adsorbed Mo monomer on a pseudomorphic Ti double layer on Ta(110) by PBEsol (remark: the program warned about an electronic state; the added element's arrangement is assumed) -> nearest-neighbor Ti distance at the saddle point of the minimum-barrier hop 2.22 Å, height h at the TS of the most favorable hop, above the top atom of the clean surface 1.56 Å, Hirshfeld spin moment (absolute value) of the diffusing adatom at the top of the lowest hopping barrier 0.01 Bohr magnetons